Calculated properties

LDA gives the neutral O interstitial in BiSnRb (P6_3mc) (simulation box of 24 atoms) a calculated gap between filled and empty levels of 0.000 eV.
GAM predicts that a neutral Zn vacancy (site 1 of 3) in Zn6Ag6Sr (C2/m) (supercell size: 26 atoms, reference: pure elements) (remark: doubtful: it includes the strain energy of another functional's geometry) has a defect formation energy of 0.97 eV.
MVS predicts that the (111) surface of Co (Fm-3m) (4.0 Å film) (remark: doubtful) has a work function of 5.15 eV. In experiments on Co (fcc, Fm-3m), the work function is 5 eV.
HSE06 gives the (11-20) surface of SrBaO2 (P-6m2) (thickness t = 7.3 Å) an ionization energy of 2.69 eV.
r²SCAN predicts that the (11-20) surface of Au3Sb2 (R-3m) (thickness t = 5.9 Å) has a work function of 4.49 eV.
r2SCAN+D3(BJ)+SOC gives the (001) surface of Ca2Ir2GaAl (C2/c) (4.2 Å film) a calculated band gap of 0.00 eV.
N12-SX gives TaCo2LaBa2O8 (P4/mmm) a largest spin moment on one atom of 2.609 μB.
PET-OMat-S (machine-learned potential) gives a Ni dopant on a Pt site in Cd4Pt2Sr (P4_2/mnm) (substituted fraction x = 1/8) a substitution energy of 1.23 eV.